compound & symmetry & system & functional & remark & result & measured \\
\hline
V₂NiIn₅ & P4/mbm & - & DFT (LDA) & - & largest atomic moment 1.62 μB; magnetisation 0.00 T; size of the spin polarisation at Fermi level 0.00 %; lead of parallel spins over the best other order -76 meV per magnetic atom & - \\
ZnTiSb₂O₆ & R3 & - & r2SCAN+rVV10 & - & density 5.71 g/cm³; energy above competing phases 80 meV/atom; cohesive energy 4.93 eV/atom & - \\
Al₂NbO₅ & P1̄ & - & DFT-r2SCAN & - & volume 9.9 Å³ per atom & - \\
Sr₃Nb₂CS₄ & P2/m & - & DFT-r2SCAN & - & energy above competing phases 100 meV/atom; cohesive energy 5.53 eV/atom; states at Fermi level 0.14 per eV per atom & - \\
CaPd2SeO6 & Cmmm & - & DFT-r2SCAN & - & density 5.93 g/cm³; energy above competing phases 257 meV/atom; cohesive energy 4.05 eV/atom; states at Fermi level 0.22 per eV per atom & - \\
ScTi₄N₅ & R3̄m & - & DFT-r2SCAN & - & density 5.19 g/cm³; cohesive energy 6.66 eV/atom; states at Fermi level 0.376 per eV per atom & - \\
RbN & C2/m & - & r2SCAN+rVV10 & - & density 2.32 g/cm³; energy above competing phases 11 meV/atom; cohesive energy 2.99 eV/atom; states at Fermi level 0.38 per eV per atom & - \\
KAlBi & C2/c & - & DFT-r2SCAN & - & energy of formation -0.29 eV per atom & - \\
Mo2N3 & Cmc21 & - & DFT-r2SCAN & - & calculated band gap 0.00 eV & - \\
MgTcCN & R3m & - & DFT-r2SCAN & - & volume 9.9 Å³ per atom & - \\
Ca2PdZrO6 & R-3 & - & DFT-r2SCAN & - & energy of formation -2.60 eV per atom & - \\
TiC₆ & P6/mmm & - & DFT-r2SCAN & - & largest atomic moment 1.01 μB; magnetisation 0.00 T; size of the spin polarisation at Fermi level 0.00 %; lead of parallel spins over the best other order -36 meV per magnetic atom & - \\
Nb₃Fe₃B & Fd3̄m & - & DFT-r2SCAN & - & density 7.75 g/cm³; energy above competing phases 116 meV/atom; cohesive energy 5.80 eV/atom; states at Fermi level 0.76 per eV per atom & - \\
Mn₂NbAl & Fm3̄m & double counting: fixed, bands: r2scan, kelvin: 600 & r2SCAN+DMFT at 600 K with a fixed double counting, paramagnetic & - & paramagnet's gap by DMFT 0.0 eV; paramagnet's largest lasting local moment along one axis by DMFT 0.79 μB; largest instantaneous local moment along one axis by DMFT 2.02 μB & - \\
MgAlBO₄ & Pnma & - & DFT-r2SCAN & - & shear modulus 122 GPa; Young's modulus 299 GPa & - \\
MnFe6In3GaTiO18 & Pnn2 & - & r2SCAN+U & - & energy of formation -1.93 eV per atom & - \\
CsRb2Au3Bi2 & R-3m & - & DFT-r2SCAN & - & energy of formation -0.47 eV per atom & - \\
SrTiO₂ & P4/mmm & - & r2SCAN+U & the magnetic order is undecided & largest atomic moment 0.39 μB; magnetisation 0.02 T; size of the spin polarisation at Fermi level 79 %; lead of parallel spins over the best other order -2 meV per magnetic atom & - \\
orthorhombic perovskite scandium chromite & - & - & DFT-HSE06 & - & calculated least direct gap 4.34 eV & - \\
Sr2Ge & Fm-3m & (111) surface & DFT-r2SCAN & - & surface energy 0.44 J/m² & - \\
Co₅Al₂Te₃ & P4/mmm & - & r2SCAN+rVV10 & - & volume 18.2 Å³ per atom & - \\
(010)-oriented Li₆Mn₂ON₂S surface & Pc & - & DFT-r2SCAN & - & ionization potential 2.65 eV & - \\
PdGeS₃ & Pbam & - & HSE06 with spin-orbit coupling & - & calculated band gap 2.41 eV & - \\
YBeGaO₄ & P2₁/m & no spin & DFT-r2SCAN & - & volume 10.3 Å³ per atom & - \\
AlVO₄ (aluminum vanadate) & P2/c & - & DFT-r2SCAN & - & volume 9.1 Å³ per atom & - \\
Cr₂Sn₂S₅ & Pc & - & r2SCAN+rVV10 & - & density 4.48 g/cm³; energy above competing phases 33 meV/atom; cohesive energy 4.10 eV/atom & - \\
Co₂IrO₄ & Pnnm & - & r2SCAN+U & - & density 7.94 g/cm³; energy above competing phases 54 meV/atom & - \\
PbF4 & I4/mmm & - & DFT-HSE06 & - & calculated least direct gap 4.33 eV & - \\
(101̄4)-oriented Mn₂Co₄Si surface & R3̄m & - & DFT-r2SCAN & - & work function 4.01 eV & - \\
Nb2C & Pnma & - & DFT-r2SCAN & - & density 7.78 g/cm³; energy above competing phases -65 meV/atom; cohesive energy 7.42 eV/atom; states at Fermi level 0.20 per eV per atom & Nb2C (hexagonal, P63/mmc): cohesive energy 8.1 eV per atom (atomization energy from thermochemical data at 298 K); Nb2C (phase not stated): density 7.8 g/cm³ \\
Mg5Ni2O8 & Immm & - & r2SCAN+U & - & volume 9.6 Å³ per atom & - \\
CaVC & P4/nmm & - & DFT-r2SCAN & - & energy of formation -0.34 eV per atom & - \\